Computed values

zinc-blende GeSi, tin dopant on a silicon site, ordered structure, neutral charge state by r²SCAN + T-matrix and Boltzmann transport (remark: this method missed its lab check; the real, disordered material conducts heat much less well) → threshold defect concentration (lowering the lattice thermal conductivity at 300 K by 10%) 2.4e+18 cm⁻³, threshold defect concentration (lowering the lattice thermal conductivity at 300 K by 50%) 5.4e+19 cm⁻³
Si-N bond-breaking reaction in wet etching of silicon nitride by aqueous F⁻ (cluster model Si(OH)3-NH2), 1 further explicit water, etchant at 1 mol/L, associative path by LC-ωPBE-D3(BJ)/SMD//B3LYP-D4 (remark: this method missed its lab check; with so few waters the separated reactants lie too high, so the etchant seems too reactive) → Gibbs energy of the fourth transition state relative to the separated reactants (Si-N breaks, 25 °C) 10.7 kJ/mol, Gibbs energy of the product complex relative to the separated reactants (25 °C) -32.8 kJ/mol
aqueous conversion of [Cr(OH)2(H2O)2] (square planar, quintet) to [Cr(OH)2(H2O)3] (square pyramidal, quintet), balancing H2O in the liquid state by ωB97M-V/SMD//B3LYP-D4 with 12 explicit outer waters and a learned potential's vibrations (remark: not checked against measurements; unsure by about 10 kJ/mol) → standard Gibbs energy change at 25 °C 5.0 kJ/mol
polar orthorhombic Hf0.5Zr0.5O2(111) thin film (space group Pca2_1) with iridium (111) top and bottom electrodes shorted together, single-domain ordered-alloy slab with 8 cation planes, face-centered cubic iridium strained to match it, abrupt contacts, P = 0 for cubic fluorite, planes indexed in the direction of P by r²SCAN+rVV10 (remark: not checked against measurements) → mean cation Bader charge in cation plane 7 2.67 e, mean cation Bader charge in cation plane 8 2.55 e
clean Ru(0001), reaction RuCpEt(CO)2 → C9H9O2Ru* + H* (by C-H scission; RuCpEt(CO)2 = dicarbonyl(cyclopentadienyl)(ethyl)ruthenium), 1.01 nm² supercell by r²SCAN+rVV10 (remark: not checked against measurements) → reaction energy (from the separated reactants to the adsorbed products) -3.64 eV
gaseous RhCp(CO)(CNMe)⁺, doublet, cation of: carbonyl(cyclopentadienyl)(methyl isocyanide)rhodium by ωB97X-D3(BJ) → Hirshfeld spin population on the carbonyl ligand 0.06, Hirshfeld spin population on the methyl isocyanide ligand 0.05
gas-phase reaction CH3N(CH3)CH2CHCH2 → HN(CH3)2 + CH2CCH2 by ωB97M-V//PBE0-D3(BJ) (remark: not checked against measurements) → reaction enthalpy at 298 K 114.5 kJ/mol
beta-gallium(III) oxide (C2/m, #12), carbon dopant on an oxygen site, on O bonded to 3 Ga at 1.87 Å on average, magnetization 1 μB per cell at charge +1 and 0 μB per cell at charge 0 by HISS (remark: one charge is never the lowest (negative U); such values missed their lab check) → vertical emission energy if radiative (electron capture at charge +1) 1.15 eV, vertical photoionization energy (electron release from charge 0) 4.28 eV
clean Pt(111), tricarbonyl(1,3-cyclohexadiene)ruthenium adsorbed, 1.07 nm² supercell by r²SCAN+rVV10 (remark: its electronic state is in doubt; the adsorbed molecule has a nearly broken bond) → molecular adsorption energy (negative if bound) -3.21 eV
the gas-phase reaction BH3 + H2O → BH2(OH) + H2 by transition-state theory on ωB97M-V//PBE0-D3(BJ) (remark: not checked against measurements; the barrier from the reactants' complex may be much higher) → log10 of the rate per molecule in s⁻¹ under 100 Pa of the co-reactant (200 °C) -0.8, log10 of the rate per molecule in s⁻¹ under 100 Pa of the co-reactant (300 °C) -0.1, log10 of the rate per molecule in s⁻¹ under 100 Pa of the co-reactant (400 °C) 0.4
InP (F-43m) with Si on 6.25% of the P sites (1.2×10²¹ cm⁻³), periodic array of neutral dopants, at the undoped r2SCAN+rVV10 lattice, no spin-orbit coupling by LAK on r²SCAN geometries (remark: not checked against measurements) → shift of the valence band edge on doping (aligned at the host's cores) 0.247 eV, spectral weight kept by the valence band edge 86 %, share of the valence band edge on Si 9.2 %, shift of the conduction band edge on doping (aligned at the host's cores) 0.165 eV, spectral weight kept by the conduction band edge 95 %, share of the conduction band edge on Si 1.8 %
HNMe2 adsorbed on bare Si(100), with buckled dimers (p(2×2)), non-dissociative adsorption, θ = 0.85 nm⁻² by HSE06-D3//r²SCAN+rVV10 (remark: the same calculation in r2SCAN+rVV10 missed its lab check) → adsorption energy (negative if bound) -2.06 eV
copper (Fm-3m, #225), substitutional Ru-F pair (both on Cu sites), 108-site supercell, pair separation 4.34 Å, ideal site separation 4.37 Å, 1 common host neighbor by r2SCAN → change in the relaxation volume on pairing -0.2 Å³, largest displacement of a host atom 0.07 Å, Bader charge of Ru -0.25 e, shortest Ru-Cu distance 2.54 Å, displacement of Ru off the lattice site 0.01 Å, Bader charge of F -0.75 e
clean TiSi2(001) with the C54 structure, inhibitor layer of ethanol (bound by EtOH → C2H5O* + H*), 1.57 nm² supercell by optB88-vdW//r²SCAN+rVV10 (remark: r2SCAN+rVV10 missed its lab check on layers' densities and losses; the slab has a lower form) → saturation coverage (until sites run out or further molecules gain over 1.2 eV less than the first) 5.1 molecules per nm²
YCuAl (P-62m, #189), r²SCAN geometry by HSE06 + Boltzmann transport with a constant mean free path (remark: not checked against measurements) → transverse orbital magnetoresistance Δρ/ρ (averaged over three axes, with field times mean free path at 100 T nm) 2.5 %, transverse orbital magnetoresistance Δρ/ρ (averaged over three axes, with field times mean free path at 1000 T nm) 51 %, longitudinal orbital magnetoresistance Δρ/ρ (averaged over three axes, with field times mean free path at 100 T nm) 1.0 %, longitudinal orbital magnetoresistance Δρ/ρ (averaged over three axes, with field times mean free path at 1000 T nm) 19 %
bare RuAl(110), Si atom (in Cl2Si; bonded to 2 Cl, and to Ru of the surface) of reacted SiCl4 (split into Cl2Si (on Ru) and 2 × Cl (on Al and Ru)), coverage 1.00 per nm² by PBEsol ΔSCF on r²SCAN+rVV10 geometries (remark: not checked against measurements; other products may be lower) → core-level Si 2p3/2 binding-energy shift (relative to Si bonded to 4 Cl in gaseous SiCl4, after adding the adsorbate-free surface's work function) -4.42 eV
rutile GeO2 (P42/mnm), N on O's site, charge +2, spin 1/2, about C1 symmetry, nucleus: Ge with 6 O at 1.81 to 1.98 Å, 2.72 Å from the atom with the most spin by PBEsol on HSE06 geometries (remark: this charge is never the stable one; the isotropic part lacks core polarization) → isotropic ⁷³Ge hyperfine coupling a -15.9 MHz, axial ⁷³Ge hyperfine coupling b (A∥ = a + 2b) -1.03 MHz
the reaction CH3C* → CH3* + C* on Al-terminated γ-TiAl(110) by harmonic transition-state theory on optB88-vdW//rev-vdW-DF2 (remark: the same calculation in rev-vdW-DF2 missed its lab check on barriers; a lower minimum than the products' lies just after the saddle) → log10 of the backward rate constant in s⁻¹ (300 °C, per site at unit coverages) 3.3
dried amorphous SiO2 with 1.4 × 10¹⁴ free OH/cm² and strained, exposed surface Si, reaction GeCl4 → GeCl3* + Cl* (opening one of the surface's Si-O bonds), supercell area 1.45 nm², p_gas = 10 Pa by transition-state theory on r²SCAN+rVV10 (remark: this method missed its lab check on sticking probabilities; one patch of a glass that a learned potential made; the slab has a lower form; with estimated vibrations) → log10 of the prefactor of the reaction from the adsorbed state in s⁻¹ (250 °C) 11.7, log10 of the rate constant of the reaction from the adsorbed state in s⁻¹ (250 °C) 7.3
non-crystalline InGaZnO4 formed by cooling at 3 kelvin per picosecond, In atom (bonded to 5 O; to 6 O without the defect; 2.14 Å from the defect) at an O vacancy (charge 0; the missing O was bonded to 3 In; nearest metals In at 1.9 Å, In at 2.0 Å, In at 2.1 Å, Zn at 2.9 Å and Ga at 3.4 Å) by r2SCAN (remark: such values missed their lab check, which had only other elements; a learned potential made the glass) → quadrupole coupling C_Q of ¹¹⁵In -203 MHz, field-gradient asymmetry η 0.35
α-germanium monotelluride (R3m, #160), zirconium dopant on a germanium site by r²SCAN+rVV10 with HSE06 band edges (remark: not converged with the cell's size; spin-orbit coupling matters here, and is left out; less sure for a partly filled d or f shell; a charge may not be stable; this method missed its lab check) → transition level above valence band (+2/+1) 0.41 eV, transition level below conduction band (+2/+1) 0.30 eV
Mo-substitutional Zr in freestanding ML 2H-MoS2 by HSE06 (remark: not checked against measurements) → formation energy when neutral (from hcp Zr and bcc Mo) -0.15 eV
wurtzite AlN co-doped with Zn (16.7% of cation sites) and Hf (16.7% of cation sites), zero stress, one Al32Zn8Hf8N48 special quasirandom structure (SQS) by r²SCAN+rVV10 → mean Born effective charge of Al (perpendicular to c) 2.63 e, mean Born effective charge of Al (along c) 2.76 e, mean Born effective charge of Zn (perpendicular to c) 1.83 e, mean Born effective charge of Zn (along c) 1.96 e, mean Born effective charge of Hf (perpendicular to c) 3.62 e, mean Born effective charge of Hf (along c) 4.10 e
a-Si3N4 with an areal density of 4.3 per nm² for NH2 and 4.3 per nm² for NH, HfCl4 adsorbed on a full inhibitor layer of dichlorodimethylsilane (bound by SiMe2Cl2 + H* → SiC2H6Cl* + HCl; 2.6 per nm²), 1.16 nm² supercell by ωB97M-V//r²SCAN+rVV10 (remark: not checked against measurements; one patch of a glass that a learned potential made; the slab has a lower form) → molecular adsorption energy (negative if bound) -0.79 eV
the gas-phase reaction BeCl2 → BeCl + Cl by PBE0-D3(BJ) (remark: not checked against measurements) → bond dissociation enthalpy at 298 K 528.5 kJ/mol, reaction entropy at 298 K and 1 bar 132 J/(mol K)
Ti_Ga + H near the interface of amorphous Al2O3 on amorphous InGa3Zn2O8, d_int = 2.2 Å (in a-InGa3Zn2O8, from interface #1) by HSE06 (remark: one site in one model; one charge is only metastable; the glass itself may hold the carrier; this method missed its lab check) → transition level above valence band of amorphous InGa3Zn2O8 (+2/+1) 3.07 eV, transition level above valence band of amorphous InGa3Zn2O8 (+1/0) 3.34 eV
isolated neutral S–Cl atom pair, putative electronic ground state by scalar-relativistic r²SCAN → highest occupied orbital energy (0.45 Å apart) -7.09 eV, highest occupied orbital energy (0.5 Å apart) -6.03 eV, highest occupied orbital energy (0.6 Å apart) -3.82 eV, highest occupied orbital energy (0.7 Å apart) -2.83 eV, highest occupied orbital energy (0.8 Å apart) -3.60 eV, highest occupied orbital energy (0.9 Å apart) -2.86 eV
Zr2Al2O7 in non-crystalline form, one He atom, bottleneck geometry for a single cell: centre to nearest atom of the empty glass 1.66 Å, ring composition 3 Al, 1 Zr and 4 O, shortest guest–glass separation He···O 1.97 Å by PBE0-D3(BJ) on r²SCAN+rVV10 geometries (remark: not checked against measurements; a learned potential made the glass) → barrier to permeation (highest point of the easiest path through the glass, relative to the free gas) 1.92 eV, barrier to diffusion (highest point of the easiest path through the glass, relative to the lowest site) 1.75 eV
cleavage of the Si–Ge bond by aqueous OH⁻ in the Si(SiH3)2(OH)-GeH3 cluster model of SiGe, 1 M etchant, +3 explicit H2O, direct reaction, no adduct formed by B3LYP-D4/C-PCM (remark: this method missed its lab check; ωB97M-V's barriers for Ge and SiGe are far above those from measured etch rates) → Gibbs energy rise at 25 °C (between the two points that set ωB97M-V's barrier) 70.7 kJ/mol
gaseous BH2(NH2), name: aminoborane by PBE0-D3(BJ)//ωB97X-D3(BJ) → vertical ionization energy 11.28 eV
a-In–Ga–Zn–O with cation ratio In:Ga:Zn = 5:1:3, Zn atom (bonded to 5 O; 2.80 Å from the defect) at interstitial H (charge +1; as a hydroxyl; nearest metals In at 2.5 Å, In at 2.7 Å, Zn at 2.8 Å, In at 2.9 Å and In at 3.0 Å) by r2SCAN (remark: not checked against measurements; a learned potential made the glass; without the cell's charged background, about 0.2 eV higher per unit of positive charge; with the core hole its sign may differ) → initial-state Zn 1s binding-energy shift (relative to its element's mean in the defect-free film) -0.03 eV, initial-state Zn 1s binding-energy shift (relative to the same atom without the defect) 0.09 eV
single Bi adatom on free-standing graphene containing a reconstructed V2(555-777) divacancy by r²SCAN+rVV10 (remark: not checked against measurements; assumes that the spin changes freely) → barrier to pass through the sheet from where it lands 8.59 eV